GaSr<sub>2</sub>Te<sub>4</sub> (P2<sub>1</sub>/m) / DFT (r2SCAN) (remark: doubtful: the result may have an error that comes from the set-up or the analysis) / mean distance from the Sr site to its first shell of neighbours 3.560 Å